Simulation summary

Ba2Cl2Se in P-3m1 | hybrid DFT (HSE06) | theoretical lowest direct bandgap: 4.34 eV
chalcopyrite AgGaS2 in I-42d | HSEsol | theoretical lowest direct bandgap: 2.18 eV | density: 4.79 g cm⁻³ | energy relative to the most stable decomposition products: -89 meV atom⁻¹; vs expt.: band gap = 2.76 eV (298 K), density = 4.72 g/cm³ (chalcopyrite, X-ray)
Lu2O8TiW in P2 | r2SCANh | theoretical lowest direct bandgap: 4.27 eV | density: 8.58 g cm⁻³ | energy relative to the most stable decomposition products: -6 meV atom⁻¹
alpha-MoCl3 in C2/m | r2SCAN+rVV10 | theoretical lowest direct bandgap: 2.15 eV
CaFSbZn in P4/nmm | DFT-PBE | theoretical lowest direct bandgap: 0.28 eV
SiTe4 in P-4 | DFT (r2SCAN) | theoretical lowest direct bandgap: 0.71 eV
Bi2La2PdPt in R3m | hybrid DFT (HSE06) | theoretical lowest direct bandgap: 0.21 eV | density: 10.05 g cm⁻³ | energy relative to the most stable decomposition products: 0 meV atom⁻¹
Si2(NH3)O4 in R3 | hybrid DFT (HSE06) | theoretical lowest direct bandgap: 6.62 eV | density: 2.28 g cm⁻³ | energy relative to the most stable decomposition products: 45 meV atom⁻¹